DFT results

Q: What does GGA-PBEsol give for the (11-20) surface of Nb4NiInC2 (P-6m2) (6.2 Å film)?
A: The work function is 3.6 eV.

Task: estimate the r²SCAN result for K2NaScF6 (100) (#87) (8.9 Å film).
Answer: surface energy 0.7 J/m2